Calculated properties

Ga(010) on ZrO2(210) (polar orthorhombic hafnia structure)
functional: r²SCAN+rVV10 with HSE06 band edges
Schottky barrier Φ_n: 1.94 eV

bcc Mo (110) on a chalcopyrite ZnSnSb2 (110) substrate
functional: r²SCAN+rVV10 with HSE06 band edges
remark: this method failed a lab check: a barrier's change between two metals on one substrate
Schottky barrier Φ_n: 0.14 eV
Schottky barrier Φ_p: 0.22 eV

Hf5Ge3/4H-SiC (000-1) stack
functional: r²SCAN with HSE06 band edges
remark: this method failed its lab check
Schottky barrier Φ_n: 1.27 eV
Schottky barrier Φ_p: 1.87 eV

LaSi/Si (110) stack, with Bi segregation
functional: r²SCAN with HSE06 band edges
remark: this method failed its lab check
Schottky barrier Φ_n: 0.39 eV
Schottky barrier Φ_p: 0.72 eV

Fm-3m ZrC(100) on I-42m Cu2ZnSiTe4(001)
functional: r²SCAN+rVV10 with HSE06 band edges
remark: this method failed a lab check: a barrier's change between two metals on one substrate
Schottky barrier Φ_n: 0.63 eV
Schottky barrier Φ_p: 0.25 eV

I4/mcm CuAl2(101) on P-3m1 SrZn2P2(10-11)
functional: r²SCAN+rVV10 with HSE06 band edges
remark: this method failed a lab check: a barrier's change between two metals on one substrate
Schottky barrier Φ_n: 0.58 eV
Schottky barrier Φ_p: 0.87 eV

Cu on AlGaN2(0001)
functional: r²SCAN with HSE06 band edges
remark: this method failed its lab check
Schottky barrier Φ_n: 1.26 eV
Schottky barrier Φ_p: 2.92 eV

CuZn (110) coating on SrMoO4 (001)
functional: r²SCAN+rVV10 with HSE06 band edges
Schottky barrier Φ_n: 0.81 eV

monolayer MoSe2 on Mo(110)
functional: r²SCAN+rVV10 with HSE06 band edges
remark: this method failed a lab check: a barrier's change between two contacts, against spectra
Schottky barrier Φ_n: 0.767 eV
Schottky barrier Φ_p: 1.038 eV

1L-MoS2/a-Ga2Zn2O5 interface
functional: r²SCAN with hybrid band edges
remark: a learned potential made the glass; this method failed its lab check
conduction band offset E_c(Ga2Zn2O5) − E_c(MoS2): 0.514 eV
valence band offset E_v(MoS2) − E_v(Ga2Zn2O5): 1.256 eV

GaP/a-Hf0.6Si0.4O2 interface
functional: r²SCAN with hybrid band edges
remark: a learned potential made the glass; this method failed its lab check
conduction band offset E_c(Hf0.6Si0.4O2) − E_c(GaP): 2.236 eV
valence band offset E_v(GaP) − E_v(Hf0.6Si0.4O2): 2.903 eV

V3Si/diamond (100) stack
functional: r²SCAN with HSE06 band edges
remark: this method failed its lab check
Schottky barrier Φ_n: 3.13 eV
Schottky barrier Φ_p: 2.16 eV